First-principles data

Ca4La4IrRu in I4/mmm, +0.5% biaxial strain in the (001) plane / r²SCAN / lowest optical phonon frequency at Γ (imaginary shown as negative): -47.74 cm^-1
Nb4Ta3Mo2 in P-3m1 / PBEsol+DMFT / max. long-lived d moment (PM state): 0.116 μB / largest equal-time local magnetic moment of any d shell: 1.755 μB / quasi-particle mass in units of the bare band mass: 1.063